[PBEsol] pristine Mo(110), band of the umbrella of CH3 bonded to three Mo (mixed with the antisymmetric deformation of CH3 bonded to three Mo; one mode per cell) at the reacting site after the step AlMe2(OiPr) → AlMe(OiPr)* + Me*, computational cell 1.1 nm² in area (remark: such values missed their lab check in r2SCAN+rVV10; the product may have lower forms): band position (harmonic approximation) = 1179 cm-1
[PBEsol] amorphous InGaZnO4 with 6.9 OH/nm², band of the Si-H stretch of SiH3 bonded to O (the highest in wavenumber of 3 such; one mode per cell) at the reacting site before the step O-SiH3* + H2O → O-SiH2(OH)* + H2 (earlier: SiH3(NiPr2) binds at O-H and loses NiPr2 as HNiPr2), computational cell 1.2 nm² in area (remark: such values missed their lab check in r2SCAN+rVV10; one small patch, and a learned potential made the glass): band position (harmonic approximation) = 2156 cm-1